Simulation summary

[r²SCAN] Y3Co2Cu (P4/mmm): maximum sphere-projected spin moment = 1.43 μB
[r²SCAN] Cd₂(SeO₄)(OH)₂ (C2/c): mean net atomic charge of Cd from Bader analysis = 1.40 e, mean net atomic charge of H from Bader analysis = 0.61 e, mean net atomic charge of Se from Bader analysis = 2.97 e, mean net atomic charge of O from Bader analysis = -1.16 e
[r2SCAN+U+rVV10] Cs₃MnCl₇ (P4/mbm): mean net atomic charge of Cs from Bader analysis = 0.88 e, mean net atomic charge of Mn from Bader analysis = 1.67 e, mean net atomic charge of Cl from Bader analysis = -0.61 e
[r²SCAN] La6AgAu5 (Immm): La 5d electron count per atom (filled states) = 2.2, EF-referenced center of mass of the occupied La 5d partial DOS = -2.28 eV, La 4f electron count per atom (filled states) = 0.2, EF-referenced center of mass of the occupied La 4f partial DOS = -1.99 eV, Ag 4d electron count per atom (filled states) = 9.7, EF-referenced center of mass of the occupied Ag 4d partial DOS = -5.05 eV
[r²SCAN] CrFe₂Zn (Cmmm): first-neighbor distance r(Cr–Cr) = 2.47 Å, first-neighbor distance r(Fe–Fe) = 2.47 Å, first-neighbor distance r(Zn–Zn) = 2.47 Å
[r²SCAN] Dy₂Te₄SO₁₄ (P1̄): mean Bader atomic volume of dysprosium = 13.1 Å³, mean Bader atomic volume of tellurium = 18.4 Å³, mean Bader atomic volume of sulfur = 3.5 Å³, mean Bader atomic volume of oxygen = 14.2 Å³
[r²SCAN] Ti₆IrAu (Pm3̄): average volume per atom = 16 Å3/atom
[r²SCAN] cerium fluorosulfide (CeSF) (P4/nmm): conduction-band effective mass = 0.40 mₑ
[r²SCAN] SmPtSn (Pnma): Sm-5d N(EF) per eV per Sm atom = 0.61, Pt-5d N(EF) per eV per Pt atom = 0.23, Sn-5s N(EF) per eV per Sn atom = 0.033, Sn-5p N(EF) per eV per Sn atom = 0.42
[r2SCAN+U] CuCdPtO₄ (Imma): mean net atomic charge of Cu from Bader analysis = 1.21 e, mean net atomic charge of Cd from Bader analysis = 1.28 e, mean net atomic charge of Pt from Bader analysis = 1.61 e, mean net atomic charge of O from Bader analysis = -1.02 e
[r²SCAN] Y3Pd2Au (P4/mmm): unscreened intraband plasma energy = 5.50 eV, minimum unscreened plasma energy over polarizations = 4.97 eV, ħω of the lowest plasmon = 11.32 eV, localized surface plasmon resonance quality factor −ε1/ε2 at 633 nm = 0.89, solar absorptance of an opaque sample = 38 %, VLT (10 nm film) = 57 %
[r²SCAN] Zr₂Fe₃Ru (P6₃/mmc): abs. cross section per particle volume (small sphere in water, 400–700 nm) = 11 μm²/μm³, abs. cross section per particle volume (small sphere in water, 700–1350 nm) = 3.6 μm²/μm³
[r²SCAN] Hf2Ir (I4/mcm): DOS(EF) (with SOC) = 0.86 per eV per atom, cohesive energy per atom with spin-orbit coupling (SOC) = 6.91 eV/atom
[r²SCAN] HfCoPtZn (F4̄3m): imaginary dielectric function ε2 (interband only) at 0.5 eV = 53, imaginary dielectric function ε2 (interband only) at 0.75 eV = 22, imaginary dielectric function ε2 (interband only) at 1 eV = 21, imaginary dielectric function ε2 (interband only) at 1.25 eV = 19, imaginary dielectric function ε2 (interband only) at 1.5 eV = 21, imaginary dielectric function ε2 (interband only) at 2 eV = 18
[r2SCAN shifted to the HSE06 gap] Ba3CaO4 (Amm2): refractive index n (λ → ∞) = 1.90, high-frequency dielectric constant ε∞ = 3.60, index of refraction at 589 nm = 1.94, long-wavelength birefringence = 0.009, Δn at 589 nm = 0.010, Abbe value = 30
[r²SCAN] Y₂Cu₂Sn (P4/mbm): real dielectric function ε1(633 nm) = 3.6, imaginary part of the dielectric constant at a wavelength of 633 nm = 15